Formula; Symmetry; Case; Method; Remark; Result
Hf4TiS2Se8; P3m1, No. 156; neutral antisite S on the Hf sublattice (site 1 of 4), supercell size: 45 atoms; r2SCAN+D3(BJ); -; "mean radial displacement of the defect's first coordination shell (positive outward) -0.090 Å; largest displacement of a host atom 0.173 Å"
WC-type NbN (11-20); -; d_slab = 8.9 Å; PW91; doubtful: it includes the strain energy of another functional's geometry; surface energy 2.86 J m⁻²
PtPdZn2; Pmmm, No. 47; -; PBEsol; without LO-TO splitting; ω_max(Γ) 214 cm-1
scheelite HfGeO4; -; neutral antisite Ge on the Hf sublattice, vs. pure elements, 24 atoms/cell; r2SCAN+rVV10; doubtful: it includes the strain energy of another functional's geometry; E_f 8.90 eV